| Compound | Space group | System | Theory | Calculated E$_g$^dir [eV] |
|---|---|---|---|---|
| Zn$_2$SSe | P3m1, no. 156 | +2% biaxial strain in the (0001) plane | AM05 | 1.713 |
| molybdenum diselenide (MoSe$_2$) | - | sheet | revPBE | 1.362 |